Calculated properties

Ti8Nd8O19Se9 in P4/mmm | HSE06 (remark: 4f levels left out) | theoretical E_gap 1.3 eV
PbIO3F in Pca21 | G0W0 with spin-orbit coupling | theoretical E_gap 5.0 eV
AuRbTe2 in P4/mbm | HSE06 | theoretical E_gap 1.3 eV
Cs3H2F in P4/mmm | HSE06 | theoretical E_gap 4.2 eV
CeSrKSbO6 in R3 | HSE06 | theoretical E_gap 4.0 eV
KBC4N4 in I41/a | HSE06 | theoretical E_gap 7.8 eV
L10 PdNi | r2SCAN | theoretical E_gap 0.0 eV
AlCdS2 in C2/m | r2SCAN+D4 | theoretical E_gap 2.6 eV
LiSiON in P3m1 | HSE06 | theoretical E_gap 6.3 eV
scheelite-type NaIO4 | HSE06 | theoretical E_gap 3.7 eV
Tl6TeS2 in P31m | HSE06 | theoretical E_gap 1.2 eV
CdI2-type ZnO2H2 | HSE06 | theoretical E_gap 4.5 eV